## Al2AsSb (R3m)
PBE+D3(BJ) results
heat of formation: -0.21 eV per atom

## Ti2EuCaO6 (I-42m)
MACE-MPA-0 (machine-learned potential) results
heat of formation: -3.29 eV per atom

## Y2InSc2N5 (R-3m)
DFT (PBE) results
remark: doubtful: it includes the strain energy of another functional's geometry
heat of formation: -1.40 eV per atom

## Co2Ru2MoTa (Imm2)
PET-OMat-S (machine-learned potential) results
heat of formation: 0.00 eV per atom